DFT results

Crystal; Symmetry; Functional; dc resistivity ρ at T = 600 K (DMFT) [μΩ-cm]; Thermoelectric power calculated within DMFT at 600 K [μV K⁻¹]
Mn2Co3Si (manganese cobalt silicide); Cmmm; r2SCAN+DMFT at 600 K with a fixed double counting, paramagnetic, with an assumed rate for phonons; 189; -3